Calculated properties

[PBEsol] HfPtZn in Cmcm, #63: lowest optical phonon at the zone centre (negative if imaginary) = 69.46 cm⁻¹, electron-phonon coupling constant λ = 0.582, electrons' mean free path at 300 K = 5.617 nm